Simulation summary

Task: estimate the SCAN+rVV10 result for BiRh2PS2 (space group P21) (remark: doubtful: it includes the strain energy of another functional's geometry).
Answer: enthalpy of formation -0.6 eV per atom

Q: What does r²SCAN give for substitutional silicon on the nickel site (SiNi) (site 1 of 2) in trilayer nickelate Ni3La4O8 (1-in-6 replacement)?
A: The length of lattice vector a is 3.962 Å, the lattice parameter c is 26.29 Å, the average bond length at the dopant site (4 nearest neighbors) is 1.832 Å and the ΔV_atom/V_atom is 1.524 %.

Task: estimate the HSE result for substitutional silicon on the nitrogen site (SiN) in Zr2N2Se (space group P63/mmc) (1-in-16 replacement) (remark: doubtful).
Answer: total spin moment per cell 1 Bohr magnetons

Q: What does GGA-PBEsol give for the PbAgSeF(100) surface (space group P4/nmm) (8.2-Å-thick slab)?
A: The EA is 3.6 eV.